First-principles data

compound	system	theory	remark	0 K formation energy E_form relative to wurtzite bulk (P63mc) and H2O(g) [meV per cation]
free-standing rock-salt (Fm-3m) GaN(100) slab with 8 cation layers	2×2 cell, with 3 H2O taken up on each face per 36 Å² cell	PBEsol on r2SCAN+rVV10 geometries	not checked against measurements; it may have no barrier to the lower form; only metastable	716.0